Simulation summary

a mean-field microkinetic model on optB88-vdW//rev-vdW-DF2 (worse than guessing on published processes) predicts that thermal ALD of MoSi2 on Si-terminated tetragonal MoSi2(112) from Mo(C6H6)2, then SiH3CH3 (doses: 10 Pa for 2 s then 100 Pa for 10 s, with 5 s purges) (remark: this model missed its lab check; the model has no sink for the precursor's carbon, so any that stays limits growth; saturation is unsure, as dense layers rebuild the surface; no growth of MoSi2, with solid SiC favoured; that may be false, as this functional puts deposition too far uphill) has a net Mo growth per cycle (300 °C) of 0.12 atoms/nm² and a net Si growth per cycle (300 °C) of 0.25 atoms/nm².
a mean-field microkinetic model on r2SCAN+rVV10//rev-vdW-DF2 (worse than guessing on published processes) gives thermal atomic layer deposition of Mo on the (321) face of molybdenum from dicarbonyl(η5-cyclopentadienyl)nitrosylmolybdenum and then O3 (doses: 10 Pa for 2 s then 100 Pa for 10 s, with 5 s purges) (remark: this model missed its lab check; every site acts as a step edge in the model; the model has no sink for the precursor's carbon, so any that stays limits growth; saturation is unsure, as dense layers rebuild the surface; self-limited growth) a net Mo growth per cycle (400 °C) of 6.0 atoms/nm².
a mean-field microkinetic model on r2SCAN+rVV10//rev-vdW-DF2 (worse than guessing on published processes) gives thermally activated (plasma-free) ALD of Mo3Si on Mo3Si(110) with Si termination, half-cycles in the order Mo(CO)6, SiH4 (doses: 10 Pa for 2 s then 100 Pa for 10 s, with 5 s purges) (remark: this model missed its lab check; growth from the precursor alone may be false; the model has no sink for the precursor's carbon, so any that stays limits growth; no growth of Mo3Si; that may be false, as this functional puts deposition too far uphill) a net Mo growth per cycle (400 °C) of 0.025 atoms/nm² and a net Si growth per cycle (400 °C) of 0.051 atoms/nm².